DFT results

1. freestanding 2H-WTe2 monolayer with one W vacancy: r2SCAN+rVV10 (remark: such values missed their lab check) trap level E_t − E_v (1-/2-) 1.48 eV, trap depth E_c − E_t (1-/2-) -0.31 eV, defect level ε(-1/-2) with respect to the vacuum level -3.40 eV
2. non-crystalline In–Ga–Zn oxide with [In]:[Ga]:[Zn] = 1:1:2, O atom (bonded to 1 In, 1 Ga and 2 Zn; 2.29 Å from the defect) at interstitial H (charge -1; as H on metal; nearest metals Ga at 1.6 Å, Zn at 2.1 Å, Ga at 2.6 Å, Zn at 2.7 Å and Ga at 3.1 Å): DFT-r2SCAN (remark: such values missed their lab check; a learned potential made the glass; usually not the lowest form at this charge) C_Q(¹⁷O) 1.82 MHz, EFG asymmetry parameter η 0.83
3. a-InGaZnO4 (cooling rate 270 K/ps), O atom (bonded to 3 In and 1 Ga; 3.61 Å from the defect) at an O vacancy (charge 0; the missing O was bonded to 1 In, 1 Ga and 2 Zn; nearest metals Ga at 1.5 Å, In at 1.9 Å, Zn at 2.2 Å, Zn at 2.5 Å and In at 3.5 Å): LAK on r2SCAN geometries (remark: such values missed their lab check; a learned potential made the glass) C_Q(¹⁷O) 2.13 MHz
4. C2F5⁻ formation through loss of neutral CN in DEA to gaseous C2F5CN, parent molecule: pentafluoropropionitrile: PBE0-D3(BJ)//ωB97X-D3(BJ) (remark: not checked against measurements) thermochemical reaction threshold ΔE(0 K) 3.12 eV
5. CH4/porous h-BN (one molecule, free-standing monolayer, one six-atom ring removed, one H on each of the 6 pore-edge atoms), saddle-point configuration for penetration: HSE06-D3(BJ) on r2SCAN+rVV10 geometries computed E_g at Γ (72-atom periodic sheet) 5.57 eV
6. amorphous Si3N4, surface groups: 4.3 NH2/nm² + 4.3 NH/nm², reaction N-[C4H8O]* + Mo(NtBu)2(NMe2)2 → N-Mo(NtBu)2(NMe2)* + [C4H8O]NMe2* (Mo(NtBu)2(NMe2)2 = bis(tert-butylimido)bis(dimethylamido)molybdenum) at a full inhibitor layer of butanal (bound by butanal → C4H8O*; 0.9 per nm²), 1.16 nm² surface unit cell, gas-phase pressure of 10 Pa: transition-state theory on optB88-vdW//r2SCAN+rVV10 (remark: not checked against measurements; crowded by its periodic images; from a constrained structure, not a true saddle; its edge-sharing tetrahedra may be unusually reactive; one patch of a glass that a learned potential made; the slab has a lower form; with estimated vibrations) log10 of the surface reaction rate constant relative to the adsorbed state, k in s⁻¹, T = 250 °C -39.1
7. non-crystalline In–Ga–Zn oxide with [In]:[Ga]:[Zn] = 1:4:1, O atom (bonded to 4 Ga at 1.93 to 2.16 Å), non-defective cell, melt-quench realization 2: HSE06 on r2SCAN geometries (remark: such values missed their lab check; a learned potential made the glass) C_Q(¹⁷O) -2.96 MHz
8. methylated amorphous SiO2 (a model of SiOCH), with 2.8 Si-CH3 and 1.4 OH per nm², tris(dimethylamino)(methyl)silane adsorbed, 1.45 nm² cell: rev-vdW-DF2//r2SCAN+rVV10 (remark: not checked against measurements; one patch of a glass that a learned potential made; the slab may have a lower form) molecular adsorption energy (negative if bound) -0.83 eV
9. beta-gallium oxide, zinc at the gallium position, charge -1, on the Ga site with 6 O at 1.94 to 2.07 Å, atom: Ga with 6 O at 1.90 to 2.10 Å, 3.0 Å from the defect: PBEsol ΔSCF on r2SCAN geometries (remark: such values missed their lab check, which had only other elements) ΔE_B(Ga 2p) relative to the same site in the perfect lattice -0.49 eV, Ga 2p BE shift referenced to the mean over Ga sites in the pristine host -0.56 eV
10. gas-phase reaction Ru(cyclo[CHCHCHCHN])(EtCp) + Si(OH)(NH2)3 → Ru(cyclo[CHCHCHCHN])(OSi(NH2)3) + EtCpH, second reactant: a molecular model of a silanol on nitride; surface modeled: silicon nitride; EtCpH: 1-ethylcyclopentadiene: transition-state theory with Eckart tunneling on ωB97M-V//ωB97X-D3(BJ) (remark: not checked against measurements; another of the model's groups binds in the highest saddle, which may lie too low; part of the path wasn't followed, so the barrier may be higher) log10 P_rxn (per collision, T = 100 °C, high-pressure limit) -31.2, log10 P_rxn (per collision, T = 200 °C, high-pressure limit) -26.3, log10 P_rxn (per collision, T = 300 °C, high-pressure limit) -23.0, log10 P_rxn (per collision, T = 400 °C, high-pressure limit) -20.7
11. 3C-SiC in F-43m, Te on C's site, charge +2, no free-carrier scattering, 1e20 defects/cm³: HSE06 (partly with r2SCAN force constants) + T-matrix and Boltzmann transport (remark: the same calculation in r2SCAN missed its lab check on dopants that give free carriers; the defect's scattering is probably a little low) average rate of phonon scattering by defects at 2 THz 1.9 ns⁻¹, average rate of phonon scattering by defects at 3 THz 27 ns⁻¹, average rate of phonon scattering by defects at 4 THz 690 ns⁻¹, average rate of phonon scattering by defects at 6 THz 86 ns⁻¹, average rate of phonon scattering by defects at 8 THz 120 ns⁻¹, average rate of phonon scattering by defects at 12 THz 120 ns⁻¹
12. the gas-phase dissociative electron attachment e⁻ + SiH2(NsBu2) → SiH(NsBu2) + H⁻: B2GP-PLYP-D3(BJ)//ωB97X-D3(BJ) (remark: not checked against measurements) thermochemical reaction threshold ΔE(0 K) 1.61 eV
13. an isolated pair of neutral Co and Kr atoms, lowest electronic state found, relative to the separate atoms: scalar-relativistic LDA (remark: not checked against measurements) E_int at R = 0.6 Å 871.6 eV, E_int at R = 0.7 Å 509.9 eV, E_int at R = 0.8 Å 295.2 eV, E_int at R = 0.9 Å 172.1 eV, E_int at R = 1 Å 104.5 eV, E_int at R = 1.1 Å 64.87 eV
14. perovskite BaTiO3 with 1 Sn for Ti in 8 formula units, stress-free, space group R3m, pseudocubic axes a ≤ b ≤ c: PBEsol on r2SCAN+rVV10 geometries (remark: this method missed its lab check) optical dielectric constant ε_opt (E ∥ a) 5.68, high-frequency dielectric constant along b 5.68, optical dielectric constant along the c axis 5.68
15. bare TiN(100) slab, reaction MoO2Cl2 → MoO2Cl* + Cl* at a full inhibitor layer of ethanethiol (bound by EtSH → C2H5S* + ½ H2; 5.0 per nm²), less one molecule per cell,, 1.78 nm² periodic slab model: optB88-vdW//r2SCAN+rVV10 (remark: not checked against measurements; its electronic state is in doubt; other bonds change too; the inhibitors move aside, over an unknown barrier) energy change of reaction from isolated reactants to adsorbed products -2.68 eV
16. adsorbed H2O on tetragonal MoSi2(112) (Si termination, 14.5 O/nm² preadsorbed), periodic surface cell of 1.24 square nanometres: rev-vdW-DF2 (remark: the surface itself rearranges; the layer has a lower arrangement that the search missed; may include a further rebuilding of the surface) d(O_ads–Si_surf), shortest 1.86 Å, longest oxygen-hydrogen bond length in the adsorbate 1.04 Å
17. the aqueous cleavage of the Si-O bond of Si(OSiH3)2(CH3)-OSiH3 (a cluster model of a low-k organosilicate) by OH⁻ with N(CH3)4⁺, 3 further explicit waters, etchant at 1 mol/L, its parts already together, associative path: PBE0-D3(BJ)/SMD//B3LYP-D4 (remark: this method missed its lab check) Gibbs energy change ΔG for forming the prereaction complex from the separated reactants at 25 °C 31.2 kJ/mol, ΔG‡(TS1) vs. separated reactants (Si–O formation, 25 °C) 59.9 kJ/mol, Gibbs free energy change for forming the intermediate adduct from the separated reactants at 25 °C 23.5 kJ/mol, ΔG_TS2 relative to the free reactants (Si-O breaking, T = 25 °C) 39.2 kJ/mol, relative Gibbs energy of the post-reaction complex (25 °C, separated reactants as zero) -13.7 kJ/mol
18. pristine Ru(0001), bis(ethylcyclopentadienyl)ruthenium adsorbed on a full inhibitor layer of isopropanol (bound by iPrOH → C3H7O* + ½ H2; 3.8 per nm²), less one molecule per cell,, 1.57 nm² periodic slab model: transition-state theory on rev-vdW-DF2//r2SCAN+rVV10 (remark: not checked against measurements; with estimated vibrations) Arrhenius activation energy of molecular desorption at 250 °C 0.75 eV, log10(k_des/s⁻¹) for molecular desorption at 150 °C 9.5, log10(k_des/s⁻¹) for molecular desorption at 250 °C 11.3, log10(k_des/s⁻¹) for molecular desorption at 350 °C 12.4
19. AlN(10-10), with one NH2 on each top Al and one H on each top N, C atom (in C2H7AlN; bonded to 3 H and C) of the adsorbed product of the step N-AlEt2* + NH3 → N-AlEt(NH2)* + C2H6 (earlier: AlEt3 monomer binds at N-H and loses Et as C2H6), coverage 1.08 per nm²: HSE06 ΔSCF on r2SCAN+rVV10 geometries (remark: its lab check passed, but had no case like this; the product may have lower forms) C 1s core ionization energy (relative to the vacuum level of the surface with no adsorbate, calibrated using one experimental peak) 289.19 eV
20. CH/CoSi2(111) (Si-terminated, Si precoverage 16.1 nm⁻²), periodic surface cell of 1.12 square nanometres: optB88-vdW//rev-vdW-DF2 (remark: the same calculation in rev-vdW-DF2 missed its lab check on clean surfaces) formation energy relative to CH4(g) and H2(g) 2.42 eV, change in adsorbate binding energy from the clean surface (positive = weakened, negative = strengthened) 0.47 eV
21. amorphous In-Ga-Zn oxide (In:Ga:Zn = 5:1:6), O atom (bonded to 1 Ga and 3 Zn; 2.76 Å from the defect) at an O vacancy holding one H (charge -1; as H on metal; the missing O was bonded to 1 In, 1 Ga and 1 Zn; nearest metals Ga at 1.6 Å, In at 2.2 Å, Zn at 2.9 Å, In at 3.3 Å and In at 3.5 Å): HSE06 on r2SCAN geometries (remark: such values missed their lab check; a learned potential made the glass; it may ionize in a larger cell; metals trap two of the electrons, and in HSE06 such forms are almost never as stable as charge +1) C_Q(¹⁷O) 3.85 MHz
22. interfacial Al in the Mo(110)/N-TiN(111) coincidence interface (N-terminated TiN), one solute per 0.98 nm² of interface, lattice-matched at 14:13 surface cells with a 0.8° twist, mismatch strain of 0.2% and -2.7% taken up by TiN: DFT-r2SCAN (remark: not checked against measurements; an idealized interface, with no sites tried inside the TiN) ΔE_seg for the most stable segregation site, bulk Mo substitutional reference (negative = attractive) -0.14 eV
23. pristine W(110), reaction Mo(CO)6 → Mo(CO)5* + CO* at a full inhibitor layer of aniline (bound by aniline → C6H6N* + ½ H2; 2.0 per nm²), 1.48 nm² surface unit cell, gas-phase pressure of 10 Pa: transition-state theory on optB88-vdW//r2SCAN+rVV10 (remark: not checked against measurements; an upper limit; other bonds change too; with estimated vibrations) lg(r_net / s⁻¹) per site, competing pathways excluded, T = 150 °C 4.2, lg(r_net / s⁻¹) per site, competing pathways excluded, T = 250 °C 4.2, lg(r_net / s⁻¹) per site, competing pathways excluded, T = 350 °C 4.1
24. single gas-phase pair of neutral Ne and Au atoms, lowest electronic state found, head-on collision, vs. center-of-mass energy: scalar-relativistic LDA (remark: not checked against measurements) minimum internuclear distance at a collision energy of 1000 eV 0.528 Å, minimum internuclear distance at a collision energy of 3000 eV 0.3609 Å
25. aqueous reaction with reactants HF and Si(OH)4 and products H2O and SiF(OH)3, 1 M undissociated species in pure water, implicit solvent only: DLPNO-CCSD(T)/CBS//B3LYP-D4 plus ωB97M-V/SMD solvation (remark: checked against only a few measurements; the continuum hydrates HF too weakly) ΔG of reaction (25 °C) -35.1 kJ/mol
26. gas-phase reaction SnCl4(py) → SnCl4 + pyridine, py: pyridine: a collision-limit estimate on CCSD(T)//PBE0-D3(BJ) (remark: not checked against measurements) upper-limit estimate of log10(k_∞ / s⁻¹) at T = 200 °C 10.9, upper-limit estimate of log10(k_∞ / s⁻¹) at T = 300 °C 12.1, upper-limit estimate of log10(k_∞ / s⁻¹) at T = 400 °C 13.0
27. bilayer of a-HfO2 on top of a-SiO2, Hf atom (bonded to 6 O at 2.01 to 2.46 Å; 6.0 Å into the amorphous HfO2 from the interface) in a stack: PBEsol ΔSCF on HSE06 geometries (remark: atoms' shifts narrowly missed their lab check; one small model of the interface; the frozen core made Hf's shifts 21% too large in test molecules) Hf 4f binding energy shift relative to the average inside the amorphous HfO2 0.17 eV, initial-state component of the hafnium 4f chemical shift from the mean peak position inside the amorphous HfO2 0.20 eV, final-state (relaxation) component of the Hf 4f chemical shift referenced to the mean peak position inside the amorphous HfO2 -0.03 eV
28. single Mn atom on free-standing monolayer 1H-MoSe2 with a V_MoSe3 vacancy complex (one Mo and three neighbouring Se, cut from the upper face): rev-vdW-DF2 on r2SCAN+rVV10 geometries (remark: the same calculation in r2SCAN+rVV10 missed its lab check) adsorption energy at the most stable site, relative to the isolated atom (positive = bound) 4.16 eV, energy relative to an adatom on the pristine sheet at its deepest site -3.54 eV
29. bond-breaking step that turns adsorbed CCHCHCHC into adsorbed CCHCHCC plus hydrogen adatom on Al/Ni-terminated NiAl(110): optB88-vdW//rev-vdW-DF2 (remark: not checked against measurements) reaction energy with each species adsorbed separately 0.74 eV
30. solid Al2(C5H12N2)(Me)4, crystalline molecular solid, P2/c symmetry, primitive-cell Z = 2: r2SCAN-D4//rev-vdW-DF2 (remark: the same calculation in rev-vdW-DF2 missed its lab check on differences between like compounds) magnitude of the static lattice energy (vibrations neglected) 100.1 kJ/mol, heat of sublimation at 298 K 95.1 kJ/mol, D4 dispersion contribution to the static sublimation energy 56.0 kJ/mol
31. cubic NbN (niobium nitride) in Fm-3m, No. 225, (111)[11-2] shear loading, all other σ_ij = 0: DFT-r2SCAN (remark: in r2SCAN the structure is unstable, or nearly so, even before it's strained) interatomic distance of the most elongated Nb-N neighbor pair at 0% applied shear strain 2.206 Å, interatomic distance of the most elongated Nb-N neighbor pair at 1.4% applied shear strain 2.209 Å, interatomic distance of the most elongated Nb-N neighbor pair at 3.5% applied shear strain 2.216 Å, interatomic distance of the most elongated Nb-N neighbor pair at 7% applied shear strain 2.229 Å, interatomic distance of the most elongated Nb-N neighbor pair at 8.8% applied shear strain 2.237 Å, interatomic distance of the most elongated Nb-N neighbor pair at 9.4% applied shear strain 2.240 Å
32. perovskite SrSnO3, (110) film at 0% biaxial strain, space group P-1, pseudocubic axes a ≤ b: DFT-PBEsol (remark: the same calculation in PBEsol on the r2SCAN+rVV10 structure missed its lab check; functionals give different space groups) optical dielectric constant ε_opt (E ∥ a) 4.48, high-frequency dielectric constant along b 4.49, optical dielectric constant along the c axis 4.49